First-principles data

We ran rev-vdW-DF2 on chd adsorbed on Ru(0001) precovered with 5.9 Cl per nm² (1.02 nm² cell, chd: 1,3-cyclohexadiene) and found that its closest C(ads)–Ru(surf) contact is 2.23 angstrom, its closest H(ads)–Ru(surf) contact is 1.86 angstrom, its largest C-C bond length inside the adsorbate is 1.51 angstrom and its internal C-H bond length of the adsorbate is 1.17 angstrom.
We ran r²SCAN on the point defect C_i in RuO2 in #136 (most stable site, C next to 4 O, C taken from CH4 with release of H2) (remark: not checked against measurements; run without spin, though r2SCAN would give the crystal moments) and found that its energy of solution ΔE_sol (ZPE not included) is 3.91 eV and its solution energy E_sol including zero-point energy is 3.41 eV.
When the aqueous cleavage of the Ti-O bond of Ti(OH)3-OTi(OH)3 (a cluster model of TiO2) by OH⁻ (4 further explicit waters, etchant at 1 mol/L, hydrolysis) is calculated with PBE0-D3(BJ)/SMD//B3LYP-D4 (remark: this method missed its lab check; the metal has fewer neighbors than in many solids, so may react far more easily than its film; the metal may hold too few waters; ωB97M-V's barriers on metals are below measured ones; forms with a further bridge, which can be much lower, were left out), the largest free energy barrier at 25 °C measured from the reactants or any preceding minimum is 44.1 kJ mol⁻¹ and the log₁₀(k_TST/s⁻¹) per bond (25 °C, [etchant] = 1 M) is 5.1.
We ran optB88-vdW//rev-vdW-DF2 on the elementary step Co(CO)3(NO)* → Co(CO)3* + NO* on CoSi2(110) with mixed Co/Si termination (remark: the same calculation in rev-vdW-DF2 missed its lab check; the saddle has no imaginary mode on a rigid slab; it probably has a faster way to split; the top lies below the separated reactants or products) and found that its E_a,app (from the gas-phase reactant) is -2.39 eV.
When the reaction SnH4(g) + H* → SnH3* + H2(g) (exchange with a surface group; the two bonds swap partners) at a surface Ge atom on hydrogen-terminated Ge(001)-2×1 surface (2.56 nm² cell) is calculated with HSE06-D3(BJ)//r2SCAN+rVV10 with a ωB97M-V cluster correction (remark: not checked against measurements), the ΔE‡ (from the adsorbed state) is 2.05 eV, the E_TS relative to separated reactants is 1.69 eV, the reverse activation barrier measured from the adsorbed final state is 2.39 eV and the maximum uphill energy along the full pathway through desorption, from any state to any later one is 2.05 eV.
When HCOOH* → HCOO* + H* on Ir(211) at an hfac precoverage of 1.6 nm⁻² (1.82 nm² cell, hfac: hexafluoroacetylacetonate) is calculated with r2SCAN+rVV10//rev-vdW-DF2 (remark: not checked against measurements), the reaction energy at infinite separation of the adsorbed species is -1.01 eV.
We ran r2SCAN+rVV10 on a vacuum-separated Hf0.5Zr0.5O2 (100) slab containing 6 cation planes and constructed from the non-centrosymmetric orthorhombic structure (space group Pca2_1) (polar axis c, Hf and Zr in alternate planes, 1×2 cell, bare, doped with 1 Be for Hf and 1 O vacancy per 51 Å² cell, dopants in the outermost cation layer at the face with the lower vacuum level before doping) (remark: not checked against measurements) and found that its average effective coordination number (ECN) of beryllium atoms is 3.4, its average bond length around beryllium is 1.648 angstrom, its average q_Bader(Be) is 1.74 e, its minimum distance between Be and the oxygen vacancy is 3.18 angstrom and its avg. bond-vector change (far from dopants) is 0.01 angstrom.
When ordered Ca-for-Cu substitution (1 per 16 Cu sites) in Cu in #225 (neutral Cu15Ca cell of symmetry Im-3m, in tension along [110], other stresses relaxed) is calculated with GGA-PBEsol, the true stress at 1% tensile strain is 1.07 GPa, the true stress at 2.5% tensile strain is 2.29 GPa, the true stress at 3.8% tensile strain is 2.94 GPa, the true stress at 4.4% tensile strain is 3.12 GPa, the true stress at 5% tensile strain is 3.28 GPa and the true stress at 6.2% tensile strain is 3.41 GPa.
When a Si atom (bonded to 2 O at 1.59 to 1.62 Å and 1 C at 1.91 Å; 2.5 Å from the defect's centre; 1.3 Å into the amorphous SiO2 from the interface) at interstitial C (charge +1; spin moment 1 μB; 0.9 Å into the 4H-SiC from the interface) in a stack of SiO2-covered 4H-SiC(1-100) is calculated with HSE (remark: one small model of the interface; includes a wider rearrangement of the stack; atoms move off their sites), the Si IAO charge (ground state) is 1.26 e.
We ran rev-vdW-DF2 on adsorbed Co(CO)(NO) on CoAl(110) (mixed Al/Co termination, O precoverage 11.0 nm⁻²) (0.91 nm² cell) (remark: the surface itself rearranges) and found that its shortest Co(adsorbate)–Co(surface) bond length is 2.35 angstrom, its closest Co(ads)–Al(surf) contact is 2.54 angstrom, its closest C(ads)–Co(surf) contact is 1.83 angstrom, its closest C(ads)–Al(surf) contact is 2.38 angstrom, its internal Co-C bond length of the adsorbate is 2.24 angstrom and its internal Co-O bond length of the adsorbate is 2.05 angstrom.
We ran DD-RSH-CAM on Nb on Mg's site in MgZn7Se8 in F-43m (an ordered alloy) (remark: a charge may not be stable) and found that its upper limit of the stable charge-state range is 3 e.
We ran HSE06 on r2SCAN geometries on an O atom (bonded to 1 In, 1 Ga and 1 Zn; 3.85 Å from the defect) at interstitial H (charge +1; as a hydroxyl; nearest metals In at 2.6 Å, Zn at 2.7 Å, In at 2.8 Å, Zn at 2.9 Å and In at 3.0 Å) in amorphous In-Ga-Zn oxide (In:Ga:Zn = 1:2:1) (remark: such values missed their lab check; a learned potential made the glass) and found that its ¹⁷O quadrupole coupling C_Q (eQV_zz/h) is 4.71 MHz.
We ran HSE06 on r2SCAN+rVV10 geometries on tetragonal P42/nmc ZrO2 with Al substituting 3.12% of the cation sites and H substituting 1.56% of the anion sites (stress-free, one quasi-random Zr31AlO63H cell) (remark: the same calculation in r2SCAN+rVV10 missed its lab check) and found that its relative energy with respect to the ferroelectric Pca2_1 phase is 19.3 meV per formula unit.
When tungsten interstitial in amorphous Al3O3N (charge 0, mean over cells' lowest sites) is calculated with HSE06 on r2SCAN geometries (remark: not checked against measurements; a learned potential made the glass), the E_sol vs. isolated W atom is -1.94 eV.
When Fe on Al's site in wurtzite AlN in P63mc (charge +1, spin 2, about C3v symmetry, nucleus: Al with 4 N at 1.89 Å, 5.01 Å from the atom with the most spin) is calculated with DD-PBE0 on HSE06 geometries, the ²⁷Al nuclear quadrupole coupling constant (NQCC) is 0.36 MHz and the site spin magnetisation (Voronoi-cell integration) is 0.002 electrons.
We ran r2SCAN+rVV10 on a single Bi adatom at a close-packed step of Au(100) and found that its relative energy of the lower-edge step site (terrace = 0) is 0.020 eV.
We ran r2SCAN with semicore states on an O atom (bonded to 3 In and 1 Zn at 2.10 to 2.18 Å) in a-In-Zn-O (cation ratio In:Zn = 5:1) (defect-free, quenched sample 7) (remark: such values missed their lab check; a learned potential made the glass) and found that its ¹⁷O quadrupole coupling C_Q (eQV_zz/h) is -2.31 MHz.
When an O atom (bonded to 1 In and 2 Ga; 3.07 Å from the defect) at an O vacancy with one H 2.6 Å away (charge -1; as H on metal; the missing O was bonded to 2 In and 1 Ga; the metals nearest to the vacant site are Ga at 1.6 Å, In at 1.9 Å, In at 2.0 Å, Ga at 3.6 Å and In at 3.7 Å) in a-In-Ga-O (cation ratio In:Ga = 1:1) is calculated with r²SCAN (remark: not checked against measurements; a learned potential made the glass; metals trap two of the electrons, and in HSE06 such forms are almost never as stable as charge +1; without the cell's charged background, about 0.2 eV higher per unit of positive charge; with the core hole its sign may differ), the O 1s BE shift (initial state only) vs. mean O BE of the defect-free film is -0.22 eV and the initial-state O 1s core-level binding energy shift relative to the same atom in the defect-free structure is -0.27 eV.
When a Zr_La-V_O pair in A-La2O3 (charge -2, spin 3/2, on the O site with 4 La at a mean 2.39 Å, about C3v symmetry, nucleus: La with 7 O at 2.39 to 2.79 Å, 3.87 Å from the atom with the most spin, mean of 3 alike) is calculated with HSE (remark: hardly checked against measurements for such a metal; the orbital term is left out, and may be large; the isotropic part lacks core polarization), the eigenvalue of the ¹³⁹La hyperfine interaction tensor with the smallest absolute value is 0.52 MHz, the lanthanum-139 principal hyperfine constant A_2 (second largest in magnitude) is 0.81 MHz and the largest-magnitude principal value of the ¹³⁹La hyperfine tensor is 2.62 MHz.
When an O atom (bonded to 4 Zn; 2.47 Å from the defect) at an O vacancy (charge +2; the missing O was bonded to 1 Ga and 2 Zn; nearest metals Zn at 2.0 Å, Ga at 2.0 Å, Zn at 2.2 Å, Ga at 3.2 Å and Zn at 3.2 Å) in a-Ga-Zn-O (cation ratio Ga:Zn = 1:2) is calculated with LAK on r2SCAN geometries (remark: such values missed their lab check; a learned potential made the glass; includes a lasting rearrangement of the glass), the ¹⁷O quadrupole coupling C_Q (eQV_zz/h) is 4.08 MHz.
When the point defect Nb_Al in CuAl2 in #140 (rich limits set by the pure elements or spontaneous vacancies, ignoring other compounds) is calculated with RPBE on r2SCAN geometries (remark: not checked against measurements), the dissolution energy of Nb from bulk Nb (Cu-rich) is 0.02 eV and the dissolution energy of Nb from bulk Nb (Al-rich) is 0.25 eV.
When the aqueous redox pair [Cu(C4H4O4)(H2O)5] / [Cu(C4H4O4)(H2O)]⁻ + 4 H2O (ligand, in any protonation state: succinate) is calculated with ωB97M-V/SMD//B3LYP-D4 with no outer waters and a literature proton hydration energy (remark: this method missed its lab check; the method's mean absolute error on like measurements is 0.49 V), the E° vs SHE is 0.39 V.
We ran RPBE on a single Pt adatom at a close-packed step of Rh(100) (remark: the same calculation in r2SCAN+rVV10 missed its lab check on metal adatoms) and found that its adatom binding energy at the foot of the step, relative to the free atom (negative if bound) is -4.960 eV.
We ran r2SCAN on HSE06 geometries on a C_O-Y_Hf pair in monoclinic HfO2 in #14 (charge 0, spin 1/2, on the O site with 3 Hf at a mean 2.08 Å, about C1 symmetry, nucleus: Hf with 7 O at 2.05 to 2.22 Å, 3.09 Å from the atom with the most spin) and found that its site spin magnetisation (Voronoi-cell integration) is 0.007 electrons.
When an O atom (bonded to 1 In and 2 Ga at 1.86 to 2.17 Å) in a-In-Ga-O (cation ratio In:Ga = 2:1) (defect-free, quenched sample 8) is calculated with LAK on r2SCAN geometries (remark: such values missed their lab check; a learned potential made the glass; the sign means little, as η is near 1), the ¹⁷O quadrupole coupling C_Q (eQV_zz/h) is -4.68 MHz.
When a shorted capacitor of tetragonal (P4mm) PbTiO3 (001) between Ru-ended RuAl(001) electrodes (16 cation planes thick, ending in TiO2 below and PbO above, CsCl-type RuAl strained to fit the film, abrupt single-domain model, polarized toward the top interface, planes counted from the interface that the polarization points away from) is calculated with r2SCAN+rVV10 (remark: not checked against measurements; the electrode is strained by up to 8.0%), the local density of states at the Fermi energy in cation plane 13 is 0.0019 per eV per cation, the local density of states at the Fermi energy in cation plane 14 is 0.0086 per eV per cation, the local density of states at the Fermi energy in cation plane 15 is 0.056 per eV per cation and the local density of states at the Fermi energy in cation plane 16 is 0.24 per eV per cation.
We ran harmonic transition-state theory on RPBE//rev-vdW-DF2 on the transfer of one hydrogen atom from CH3CH(CH3)OH* to the surface, leaving CH3CH(CH2)OH*, on Mo(110) initially covered with 2.3 Cp rings/nm² (1.75 nm² cell) (remark: may be too fast, as any rise to the separated fragments isn't counted; the reactant is unbound in this method, so this means little) and found that its log10 of the forward rate constant in s⁻¹ at 200 °C is 4.9, its log10 of the forward rate constant in s⁻¹ at 300 °C is 6.3 and its log10 of the forward rate constant in s⁻¹ at 400 °C is 7.3.
We ran PBEsol on r2SCAN geometries on molybdenum interstitial in amorphous Ru50Ti50 (relaxed from the largest voids, mean over sites) (remark: not checked against measurements; a learned potential made the glass) and found that its dissolution energy relative to bulk Mo is 0.75 eV.
When the band of the symmetric O-H stretch of hydrogen-bonded OH2 bonded to La (one mode per cell) at the reacting site before the step La-O-H* + HfCl4 → La-O-HfCl3* + HCl (earlier: LaCp3 binds at O-H and loses Cp as CpH, then H2O replaces the grafted group's Cp with OH, releasing CpH (twice)) on α-cristobalite SiO2(101) surface with 4.9 single silanol groups per nm² (1.6 nm² cell) is calculated with rev-vdW-DF2 (remark: other bonds also changed, which the equation doesn't show), the average interatomic distance in the bonds that stretch is 0.984 angstrom.
We ran DD-PBE0 on HSE06 geometries on a C_O-Ti_Hf pair in HfZrO4 in #7 (polar orthorhombic phase, Hf and Zr in alternate (001) planes, charge -1, spin 1/2, on the O site with 2 Hf and 1 Zr at a mean 2.11 Å, about C1 symmetry, nucleus: Hf with 6 O at 2.04 to 2.27 Å and 1 C at 2.25 Å, 2.25 Å from the atom with the most spin) (remark: this charge is never the stable one) and found that its site spin magnetisation (Voronoi-cell integration) is 0.006 electrons.
When a Ge_Al-Zr_Al pair in alpha-Al2O3 in #167 (charge +1, spin 1/2, about C3 symmetry, nucleus: O with 4 Al at 1.86 to 1.98 Å, 4.89 Å from the atom with the most spin, mean of 3 alike) is calculated with HSE (remark: this charge is never the stable one), the ¹⁷O isotropic hyperfine coupling constant is -3.44 MHz, the anisotropic part b of the ¹⁷O hyperfine interaction (A∥ = a_iso + 2b) is -0.87 MHz, the C_Q(¹⁷O) is 2.90 MHz, the electric field gradient asymmetry parameter is 0.41, the site spin magnetisation (Voronoi-cell integration) is 0.005 electrons and the p contribution to the site's PAW-sphere spin magnetisation is 0.004 electrons.
When atomic fluorine adsorbed on the aluminum-terminated (110) surface of Al3Ti (1.4 F atoms/nm², most stable site) is calculated with RPBE on rescaled rev-vdW-DF2 geometries (remark: the same calculation in rev-vdW-DF2 missed its lab check on pure metals), the energy of HF(g) → adsorbed F + ½ H2(g), negative if exothermic is -1.26 eV.